First-principles data

compound	space group	case	method	remark	result	observed
Sc3GaAl2N6	Amm2	+2.4% biaxial strain in the (100) plane, other dimensions held	DFT (r2SCAN)	-	mean nearest-neighbour distance 2.016 Å; minimum distance from Sc to its nearest neighbors 2.094 Å; largest Sc–ligand distance in the first coordination shell 2.274 Å	-
SnS2	No. 137	-	GW (G0W0@PBE)	-	calculated band-gap energy 1.76 eV	SnS2 (2H): band gap 2.18 eV
PtPbSeTe	P4/mmm	-	DFT (PBEsol)	-	calculated band-gap energy 0.00 eV	-
ScTaO4	No. 115	at the lattice parameters of AlTaO4	DFT-LDA	-	⟨dNN⟩ (Sc site, 4-fold coordination) 2.015 Å	-
SnSi3	P3m1	-	DFT (PBE)	-	density 3.517 g/cm³; mean nearest-neighbour distance 2.438 Å; lattice parameter a 4.054 Å; cell parameter along the c axis 6.732 Å; ⟨dNN⟩ (Sn site, 4-fold coordination) 2.566 Å	-
Li2TaNbO6	No. 146	-3% uniaxial strain parallel to [11-20]	DFT (PBEsol)	-	E_strain 5.956 meV atom⁻¹; uniaxial stress (tension positive) -5.687 GPa	-
In2Ga2AlAs5	C2	-	MACE-MPA-0 (machine-learned potential)	-	V/N 26.0 Å3/atom	-
CaFCl	No. 129	+0.75% (001) biaxial strain	DFT-LDA	without LO-TO splitting	highest Γ-point phonon frequency 353 cm^-1	-
Sr2HfSnO6	P4/m	-	MACE-MPA-0+D3(BJ) (machine-learned potential)	-	B0 152 GPa	-
MoNb7N8	No. 10	-	DFT (PBE)	-	electronic density of states near the Fermi level (within about 0.4 eV) 0.489 states/eV per atom	-
AgNa7O4	No. 166	-	PBE+D3(BJ)	-	average electron effective mass 0.45 mₑ	-
GeBi2Sb2Se7	No. 156	+0.5% (0001) biaxial strain	rVV10	-	lattice parameter a 4.180 Å; cell parameter along the c axis 22.42 Å; density 6.298 g/cm³; mean nearest-neighbour distance 2.901 Å; minimum distance from Sb to its nearest neighbors 2.861 Å; largest Sb–ligand distance in the first coordination shell 3.079 Å	-